Compound; System; Functional; Remark; Result
amorphous multicomponent oxide with In, Ga and Zn cations in a mole ratio of 2:1:1; "O atom (bonded to 4 In; 3.84 Å from the defect) at interstitial H (charge -1; as H on metal; nearest metals In at 1.8 Å, Ga at 2.4 Å, In at 2.6 Å, In at 3.2 Å and Zn at 3.4 Å)"; HSE06 on r²SCAN geometries; "such values missed their lab check; a learned potential made the glass; usually not the lowest form at this charge; includes a lasting rearrangement of the glass; the sign means little, as η is near 1"; ¹⁷O C_Q -2.90 MHz
first transition state for Ge-Si bond cleavage by F⁻ in the SiGe cluster model Ge(OH)2F-SiH3 in water; "3 further explicit waters, etchant at 1 mol/L, associative path; at this point: Ge-F forms"; ωB97M-V/SMD//B3LYP-D4; -; "WBI of the Ge–Si bond to the leaving group 0.90; IAO charge on the central Ge atom 1.37 e; IAO atomic charge on the departing Si atom 0.42 e; WBI(Ge–F, forming) 0.16"